Formula, Symmetry, System, Functional, Remark, Result
a bilayer of α-In2Se3-type Ga2S3 (fourfold side down) on α-In2Se3-type Ga2S3 (fourfold side up) in AcBbA AbBcA stacking, -, "sites lettered from the bottom, anions in capitals", rev-vdW-DF2, not checked against measurements; sensitive to the choice of valence shells, ΔE relative to AcBbA BcCaB stacking 65.98 meV per unit cell; vertical separation between the closest atomic planes of neighboring layers 3.763 angstrom
t-hafnium(IV) oxide, -, Au_Hf, DD-RSH-CAM, this charge state isn't settled, "r_min(Au–O), charge state q = -3 2.41 angstrom; Au dopant offset from the lattice site at q = -3 0.02 angstrom"
α-quartz silicon(IV) oxide, -, "Ge_Si-V_Si pair, charge 0", r2SCAN, -, net atomic charge from Bader analysis for one O atom 1.0 Å from the center of the defect -1.42 e; net atomic charge from Bader analysis for one O atom 1.7 Å from the center of the defect -0.05 e; 2-atom average of the O net atomic charge (Bader) at 2.1 Å from the defect center -0.80 e; net atomic charge from Bader analysis for one Si atom 2.5 Å from the center of the defect 3.25 e; net atomic charge from Bader analysis for one O atom 2.9 Å from the center of the defect -1.44 e; net atomic charge from Bader analysis for one O atom 3.0 Å from the center of the defect -1.45 e
indium gallium zinc oxide (InGaZnO₄), "P2/m, #10", "Hf_In-V_Zn pair, Ga and Zn ordered in rows, charge 0, spin 1/2, on the In site with 6 O at a mean 2.19 Å, about C1 symmetry, nucleus: O with 2 Ga at 1.86 to 2.18 Å and 2 Zn at 2.01 to 2.02 Å, 2.53 Å from the atom with the most spin", r²SCAN on HSE06 geometries, this charge is never the stable one; in a test radical the isotropic part was over 25% off the all-electron value, "isotropic part of the ¹⁷O hyperfine tensor -14.1 MHz; oxygen-17 anisotropic hyperfine constant b, defined by A∥ = a + 2b -17.0 MHz"
a Si dangling bond (backed by three C) near the interface of SiO2 on the polar faces of 4H-SiC, -, "0.8 Å into the 4H-SiC from interface 1, the Si face, (0001), of 4H-SiC against SiO2, total charge 0, reaction: Si-H + H2O → Si-OH + H2", RPBE + transition-state theory with a kT/h prefactor, one path at one site in one model; not checked against measurements, "lg(kf/s⁻¹), ZPE-corrected, at 125 °C -8.9; lg(kf/s⁻¹), ZPE-corrected, at 400 °C 0.2; decadic logarithm of the ZPVE-corrected rate constant of the reverse reaction in s⁻¹ at 125 °C -11.2; decadic logarithm of the ZPVE-corrected rate constant of the reverse reaction in s⁻¹ at 400 °C -1.1"
zinc-blende ZnSe, -, In_Zn, r²SCAN with HSE06 band edges, this method missed its lab check, most positive stable charge state 1 e; lowest thermodynamically stable charge state 0.00 e
zinc-blende aluminium antimonide, -, B_Sb, DD-RSH-CAM, a further charge may be stable, most positive stable charge state 0.00 e; lowest thermodynamically stable charge state -2 e
monoclinic ZrO2, P21/c, "Al on Zr's site, net spin 2 μB at charge +1 and 1 μB at charge 0", DD-r²SCAN, "the same atoms are lower as another defect; the host also self-traps holes; from an extrapolated curve; such barriers missed their lab check, and real ones can be far lower", "ΔEb for hole capture, q = 0 (classical, from potential energy curves along the configuration coordinate) 0.01 eV; Marcus hole-capture barrier, q = 0 0.01 eV"